According to MACE-MPA-0 (machine-learned potential), tetragonal Co4Rh5Zn in P4/mmm has a bulk modulus of 205 GPa. According to PET-OMat-S (machine-learned potential), PtPd2Au in P4/mmm has a bulk modulus of 173 GPa. According to DFT-PBEsol, tetragonal Ti2VAu in P4/mmm has a bulk modulus of 158 GPa. According to SevenNet-0 (machine-learned potential), hexagonal PtCu15 in P-6m2 has a bulk modulus of 147 GPa. At the DFT-PBEsol level, orthorhombic Sn2PbCdSe4 in Cmmm shows a bulk modulus of 59 GPa. According to PET-MAD-S 1.6 (machine-learned potential), tetragonal BaAgPb6 in P4/mmm has a bulk modulus of 39 GPa. According to CHGNet 0.3.0 (machine-learned potential), monoclinic BaLaNiSbO6 in Cm has a bulk modulus of 136 GPa. According to MACE-MPA-0 (machine-learned potential), monoclinic LaRuGeSi in P2_1/m has a bulk modulus of 110 GPa.